Task: estimate the r²SCAN + T-matrix and Boltzmann transport result for As on Zn's site in wurtzite ZnO in P63mc (charge +3, no free-carrier scattering, 1e20 defects/cm³) (remark: this method missed its lab check on dopants that give free carriers; the defect's scattering is probably a little low).
Answer: average phonon-defect scattering rate at 1.5 THz due to force-constant changes only 4.6 ns⁻¹, average phonon-defect scattering rate at 2 THz due to force-constant changes only 27 ns⁻¹, average phonon-defect scattering rate at 3 THz due to force-constant changes only 120 ns⁻¹ and average phonon-defect scattering rate at 4 THz due to force-constant changes only 100 ns⁻¹

Task: estimate the HSE06-D3(BJ)//r²SCAN+rVV10 result for the reaction C5H13O3Si* + H2O → C5H14O3Si + OH* at a full inhibitor layer of trimethoxy(propyl)silane (bound by Si(nPr)(OMe)3 + H* → SiC5H13O2* + CH4O; 2.0 per nm²) on amorphous TiO2 with 4.1 OH per nm² (1.46 nm² cell) (remark: r2SCAN+rVV10 missed its lab check on layers' densities and losses; one patch of a glass that a learned potential made; the reference surface relaxed to a lower form).
Answer: reaction barrier from the adsorbed state 1.34 eV, apparent barrier (transition state vs. separated reactants) 0.54 eV, adsorbed-product state energy with respect to the isolated reactants 0.28 eV, reaction energy from the separated reactants to the separated products 1.51 eV and byproduct desorption energy, E_des 1.23 eV

Q: What does r²SCAN + Landauer transport give for the interface between NaCl-type TiC(001) and fcc Ir(111) (written bottom/top, 11:16 surface unit cells matched, mismatch strain up to 1%, each crystal twisted by 4° from the previous one (close-packed rows)) (remark: this method missed its lab check on sharp joins of pure metals; an idealized interface)?
A: The Sharvin-corrected specific resistance is 3.40 fΩ m², the mean electron reflectivity (incidence from the lower TiC) is 38.1 %, the mean electron reflection probability for incidence from the upper Ir is 90.0 % and the Landauer conductance per unit area is 0.1882 ×10¹⁵ S/m².

Q: What does rev-vdW-DF2 give for MoO₂I* → MoO₂* + I* on Mo(110) (remark: this method missed its lab check; a bond is so stretched that an adsorbate may be little more than its pieces)?
A: The barrier height from the adsorbed reactant to the transition state is 0.10 eV.

Q: What does DD-RSH-CAM give for the La_Al defect in ScAl₇N₈ in Cm (ordered alloy, Wyckoff position 2a, coordinated by 4 N at an average distance of 1.91 Å)?
A: The shortest La–N separation, defect charge +2 is 2.24 Å, the displacement of La from the lattice site in charge state +2 is 0.13 Å, the shortest La–N separation, defect charge +1 is 2.27 Å, the displacement of La from the lattice site in charge state +1 is 0.14 Å, the shortest La–N separation, defect charge 0 is 2.29 Å and the displacement of La from the lattice site in charge state 0 is 0.03 Å.

Task: estimate the PBE0-D4//rev-vdW-DF2 result for solid Zr(C6H10NO)2(NEt2)2 (C6H10NO has SMILES CN=C(C)C=C(C)[O-]) (molecular crystal, space group C2/c, 2 formula units per primitive cell) (remark: the same calculation in rev-vdW-DF2 missed its lab check on differences between like compounds).
Answer: static sublimation energy without vibrational contributions 110.9 kJ/mol, enthalpy of sublimation at 298 K, estimated as the static sublimation energy minus 2RT 106.0 kJ/mol and DFT-D4 dispersion term in the electronic sublimation energy 130.2 kJ/mol

Task: estimate the DLPNO-CCSD(T)/CBS//B3LYP-D4 plus ωB97M-V/SMD solvation result for the aqueous cleavage of the Si-O bond of SiH3-OH by H3PO4 (3 further explicit waters, etchant at 1 mol/L, associative path) (remark: this method missed its lab check).
Answer: Gibbs free energy of activation ΔG‡ at 25 °C for the greatest climb from the reactants or any previously reached minimum 72.9 kJ/mol and log10 k (Eyring, per bond, k in s⁻¹, 25 °C, 1 M etchant) 0.0

Q: What does r²SCAN give for migration of the Na interstitial in InGaZnO₄ in P2/m (with its cations ordered, path: the lowest for long-range travel along one line, charge +1) (remark: not checked against measurements)?
A: The E_mig is 0.79 eV.

Q: What does ωB97M-V/SMD//B3LYP-D4 give for the aqueous cleavage of the Ga-O bond of Ga(OH)F(H2O)-OGa(OH)2(H2O) (a cluster model of Ga2O3) by H2O2 (keeping its O-O bond) (3 further explicit waters, etchant at 1 mol/L, a path on which the metal first binds the new group) (remark: this method missed its lab check; includes the metal's uptake of water; the metal may hold too few waters; forms with a further bridge, which can be much lower, were left out)?
A: The Gibbs free energy of association of the separated reactants into the reactant complex at 25 °C is -6.2 kJ/mol, the Gibbs free energy change at 25 °C from the separated reactants to transition state 1 (Ga-O bond-forming step) is 14.1 kJ/mol, the free energy at 25 °C of the intermediate with the bond unbroken and a new non-aqua ligand on the metal centre, relative to the isolated reactants is 2.1 kJ/mol, the Gibbs free energy of TS2 (Ga–O bond cleavage) relative to the separated reactants at 25 °C is 41.8 kJ/mol and the free energy of the product complex with respect to the isolated reactants at 25 °C is 15.6 kJ/mol.

Q: What does r²SCAN+rVV10 give for the removal of one surface atom as CuH(g) on initially unpassivated copper (111) surface with hydrogen adsorbed to an areal density of 4.6 atoms/nm² (0.66 nm² supercell) (remark: not checked against measurements; an upper bound)?
A: The energy cost of removal at the easiest site found, with any ligands abstracted from the surface is 4.64 eV.

Task: estimate the RPBE//rev-vdW-DF2 result for *Al(CH₃CH(CH₂)CH₃)3I → *Al(CH₃CH(CH₂)CH₃)3 + *I on γ-TiAl(110) (Al-terminated) (remark: the top lies below the separated reactants or products).
Answer: barrier height from the adsorbed reactant to the transition state 0.29 eV

Q: What does CCSD(T)//PBE0-D3(BJ) give for the gas-phase reaction WCl5(OMe2) → WCl5 + Me2O (remark: spin-orbit coupling is treated only roughly)?
A: The BDE_298 is 77.9 kJ/mol.

Task: estimate the ωB97M(2)//PBE0-D3(BJ) result for the gas-phase reaction SiI(CH3)3 → C2H6 + SiICH3 (remark: not checked against measurements).
Answer: Δ_rH(298 K) 240.9 kJ/mol

Task: estimate the ωB97M-V//ωB97X-D3(BJ) result for RuOBr₃⁺ → RuBr₃⁺ + O (gas phase) (remark: not checked against measurements; a ground state's spin is unsure).
Answer: dissociation energy at 0 K 3.74 eV

Task: estimate the r²SCAN+rVV10 result for wz-AlN:Mg,Ti with 25% Mg and 25% Ti as percentages of all cation sites (no applied stress, one quasirandom Al₂₄Mg₁₂Ti₁₂N₄₈ supercell, single-domain homogeneous reversal by way of the h-BN-type structure) (remark: not checked against measurements).
Answer: total energy change on polarization reversal with the dopant configuration frozen 9.8 meV per formula unit and c-axis spontaneous polarization, half the polarization change on switching 115.0 μC/cm²

Task: estimate the GGA-PBEsol result for Nb₅Pt₃O in P6₃/mcm (DFT-r2SCAN optimised crystal structure).
Answer: ρ₀λ product along a (constant mean free path approximation) 28.2 ×10⁻¹⁶ Ω m², product of bulk resistivity and electron mean free path for current along c, with constant mean free path 10.6 ×10⁻¹⁶ Ω m² and resistivity × mean free path (constant MFP, based on direction-averaged conductivity) 18.2 ×10⁻¹⁶ Ω m²

Q: What does ωB97M-V//ωB97X-D3(BJ) give for gaseous GeMe2(NSi2H6) (name: (disilylamido)dimethylgermanium) (remark: not checked against measurements)?
A: The adiabatic ionization energy is 6.08 eV.

Task: estimate the ωB97M-V/SMD//B3LYP-D4 result for the aqueous cleavage of the Si-O bond of Si(OH)2-O in the ring Si(OH)2O(Si(OH)2O)2 (a cluster model of strained SiO2) by HF (3 additional explicit H₂O, etchant at 1 mol L⁻¹, associative reaction path) (remark: this method missed its lab check).
Answer: Gibbs free energy of association of the separated reactants into the reactant complex at 25 °C 10.2 kJ/mol, Gibbs free energy difference ΔG at 25 °C of transition state 1 (Si-F formation accompanied by H transfer) with respect to the sum of the isolated reactants 45.8 kJ/mol, G(adduct intermediate) − G(separated reactants) at 25 °C 36.3 kJ/mol, ΔG‡ of the second TS (Si–O scission with H transfer, 25 °C) measured from the separated reactants 40.8 kJ/mol and free energy of the product complex with respect to the isolated reactants at 25 °C -0.9 kJ/mol

Q: What does ωB97M-V//PBE0-D3(BJ) give for the gas-phase reaction Hf(NEt2)(OMe)3 → Hf(NEt2)(OMe)2 + OMe (remark: not checked against measurements)?
A: The BDE_298 is 485.2 kJ/mol, the ΔG_rxn at 298 K and 1 bar is 435 kJ/mol, the ΔG_rxn at 500 K and 1 bar is 398 kJ/mol and the ΔG_rxn at 700 K and 1 bar is 360 kJ/mol.

Task: estimate the r²SCAN+rVV10 result for the reaction H2O(g) → OH* + H* (dissociative adsorption) at the two atoms of one dimer (bare Ge and bare Ge) on 2×1-reconstructed Si(001), otherwise H-terminated (2.36 nm² supercell) (remark: not checked against measurements).
Answer: adsorption energy prior to reaction, negative for binding -0.63 eV and energy of reaction, from isolated reactants to product -1.52 eV

Q: What does PBE0-D3(BJ)//ωB97X-D3(BJ) give for the gas-phase ion-pair formation e⁻ + AlMe2 → AlMe⁺ + CH3⁻ + e⁻ (remark: not checked against measurements)?
A: The E_th (thermochemical, 0 K) is 9.70 eV.

Q: What does rev-vdW-DF2 give for loss of one H atom from adsorbed CH₃CHCH₂N(CH₃)CH₃ to the surface, forming CH₃CHCHN(CH₃)CH₃* and H*, on Al-terminated CuAl₂(001) (θ phase)?
A: The r(C···H) of the scissile bond in the transition structure is 1.72 Å, the imaginary frequency of the transition state (magnitude, rigid slab) is 434 cm^-1, the net charge on the adsorbate at the saddle point (Bader partitioning) is -0.82 e and the ZPE correction to E_a,fwd is -0.19 eV.

Q: What does r²SCAN give for H at the coincidence-site interface formed by joining Cu(111) to Ti(0001) (area per solute 0.66 nm², surface cell ratio 4:3, relative rotation 30°, residual Ti strain -0.6% / -0.6%) (remark: not checked against measurements; an idealized interface, with no sites tried inside the Ti; the conductor would break within itself first)?
A: The free-surface segregation energy from an interstitial site in bulk Cu (negative if bound) (solute on the Ti fracture surface) is -1.61 eV.

Q: What does r²SCAN+rVV10 give for missing O atom near the interface of amorphous Al₂O₃ with amorphous InGaZn₄O₇ (0.2 Å into the amorphous InGaZn4O7 from interface 2, total charge 0, reaction: the O vacancy + H2 → 2 H on its cations) (remark: one path at one site in one model; not checked against measurements)?
A: The forward energy barrier is 0.85 eV, the energy of the transition state relative to the final state is 1.05 eV and the energy difference between final and initial states, E_f − E_i is -0.20 eV.